{"formula": "shorted metal-ferroelectric-metal structure of Pca2_1 Hf0.5Zr0.5O2(111) with Ru(0001) as top and bottom electrodes", "case": "6 cation planes thick, ordered alloy, hcp Ru strained to fit the film, abrupt single-domain model, polarization counted from cubic fluorite, polarized from bottom to top, with one O vacancy just above cation plane 5 from the bottom (by its place in the cubic fluorite), on a site that is threefold in the bulk, one per 45 Å², neutral cell, planes counted from the interface that the polarization points away from", "xc": "r²SCAN+rVV10", "remark": "not checked against measurements", "LDOS at E_F (cation plane 1) [per eV per cation]": 0.092, "LDOS at E_F (cation plane 2) [per eV per cation]": 0.0055, "LDOS at E_F (cation plane 3) [per eV per cation]": 0.00032, "LDOS at E_F (cation plane 4) [per eV per cation]": 0.00036, "LDOS at E_F (cation plane 5) [per eV per cation]": 0.0084, "LDOS at E_F (cation plane 6) [per eV per cation]": 0.14}
{"formula": "a shorted capacitor of polar (Pca21) Hf0.5Zr0.5O2 (001) between W(110) electrodes", "case": "8 cation planes thick, ordered alloy, at +2% biaxial strain, bcc W strained to fit the film, abrupt single-domain model, polarization counted from cubic fluorite, planes counted from the interface that the polarization points away from", "xc": "r²SCAN+rVV10", "remark": "not checked against measurements", "LDOS at E_F (cation plane 1) [per eV per cation]": 0.12, "LDOS at E_F (cation plane 2) [per eV per cation]": 0.0069, "LDOS at E_F (cation plane 3) [per eV per cation]": 0.00038, "LDOS at E_F (cation plane 4) [per eV per cation]": 3.7e-05, "LDOS at E_F (cation plane 5) [per eV per cation]": 7.9e-05, "LDOS at E_F (cation plane 6) [per eV per cation]": 0.00082}
{"formula": "shorted metal-ferroelectric-metal structure of Pca2_1 Hf0.5Zr0.5O2(001) with Mo(110) as top and bottom electrodes", "case": "8 cation planes thick, ordered alloy, bcc Mo strained to fit the film, abrupt single-domain model, polarization counted from cubic fluorite, with 1 O removed for each outermost cation at its top interface, polarized away from the top interface, planes counted from the interface that the polarization points away from", "xc": "r²SCAN+rVV10", "remark": "not checked against measurements", "LDOS at E_F (cation plane 1) [per eV per cation]": 0.27, "LDOS at E_F (cation plane 2) [per eV per cation]": 0.016, "LDOS at E_F (cation plane 3) [per eV per cation]": 0.0014, "LDOS at E_F (cation plane 4) [per eV per cation]": 9.8e-05, "LDOS at E_F (cation plane 5) [per eV per cation]": 4.9e-05, "LDOS at E_F (cation plane 6) [per eV per cation]": 0.00059}